{"formula": "zirconium nitride iodide", "sg": "R-3m, #166", "case": "neutral N vacancy, 24-atom supercell", "xc": "PBE+D3(BJ)", "calculated largest energy gap near the Fermi level [eV]": 0.722, "calculated energy gap between occupied and unoccupied states [eV]": 0.000}
{"formula": "titanium monosilicide (010)", "sg": "Cmmm, #65", "case": "4.2 Å thick film", "xc": "r2SCAN+rVV10", "surface energy γ [J m⁻²]": 1.28}
{"formula": "3R-molybdenum(IV) selenide", "case": "free-standing 2D crystal, 2-layer stack", "xc": "DFT-LDA", "reciprocal of the direction-averaged inverse hole effective mass [m_0]": 1.320}
{"formula": "WMoSe2Te2", "sg": "P3m1, #156", "case": "neutral Te vacancy (site 3 of 4), 36-atom supercell", "xc": "rev-vdW-DF2", "average nearest-neighbor outward relaxation at the defect site [angstrom]": -0.213, "maximum host-atom displacement [angstrom]": 0.248}
{"formula": "indium monobismuthide (100)", "sg": "P4/nmm, #129", "case": "7.5 Å thick film", "xc": "DFT (PBEsol)", "mean density of states in a window of roughly ±0.2 eV centred on E_F [states/eV per atom]": 0.574}
{"formula": "PdNi", "sg": "R-3m", "case": "(10-10) surface, 3.8 Å film", "xc": "MEAM (force field)", "surface energy γ [J m⁻²]": 1.49}
{"formula": "CaZn2AsSb", "sg": "P3m1, #156", "case": "neutral Sb vacancy, 30-atom supercell, referenced to the pure elements", "xc": "WC", "remark": "doubtful: it includes the strain energy of another functional's geometry", "formation energy E_f [eV]": 2.06}
{"formula": "w-boron nitride (10-10)", "sg": "P63mc, #186", "case": "11.1 Å thick film", "xc": "DFT (PBE)", "calculated E_g [eV]": 3.83, "measured": "bulk BN (phase not stated): band gap 6.0 eV (indirect)"}
{"formula": "diantimony tritelluride", "sg": "R-3m, #166", "case": "free-standing 2D crystal, 1L nanosheet", "xc": "PBEsol+D3(BJ)", "remark": "doubtful: it includes the strain energy of another functional's geometry", "formation enthalpy [eV atom⁻¹]": 0.05}
{"formula": "WMoSi4 (100)", "sg": "C2/m, #12", "case": "11.8 Å thick film", "xc": "DFT (PBE)", "mean density of states in a window of roughly ±0.2 eV centred on E_F [states/eV per atom]": 0.427}
{"formula": "InGaPSb", "sg": "Pmm2, #25", "case": "neutral Ga vacancy, 32-atom supercell, referenced to the pure elements", "xc": "MACE-MPA-0+D3(BJ) (machine-learned potential)", "formation energy E_f [eV]": 1.50}
{"formula": "2H-aluminum monophosphide", "xc": "HSE06@PBE", "calculated E_g [eV]": 2.69, "measured": "AlP (F-43m): band gap 2.45 eV (300 K)"}
{"formula": "Mg3ZnO4", "sg": "R-3m, #166", "case": "neutral Mg vacancy (site 2 of 2), 32-atom supercell", "xc": "WC", "calculated largest energy gap near the Fermi level [eV]": 3.344, "calculated energy gap between occupied and unoccupied states [eV]": 0.000}
{"formula": "CoNi3Si8", "sg": "P4/mmm, #123", "case": "Fe-for-Ni substitution (site 2 of 2), 1-in-12 replacement", "xc": "DFT (PBEsol)", "mean density of states in a window of roughly ±0.4 eV centred on E_F [states/eV per atom]": 0.165}
{"formula": "InAlN2", "sg": "P3m1, #156", "case": "C-for-N substitution (next to 1 Al and 3 In), C doping level: 5.56%", "xc": "r2SCAN meta-GGA", "unit-cell parameter a [angstrom]": 3.306, "lattice parameter c [angstrom]": 5.494, "average distance from the dopant site to its 4 nearest neighbors [angstrom]": 2.072, "relative variation of the volume per atom [%]": 0.522}
{"formula": "tetragonal zirconium(IV) oxide (100)", "case": "21.7 Å thick film", "xc": "DFT (PBE)", "average nearest-neighbor distance [angstrom]": 2.055, "distance between the top and bottom atomic planes of the slab [angstrom]": 20.69, "minimum nearest-neighbour distance [angstrom]": 2.012}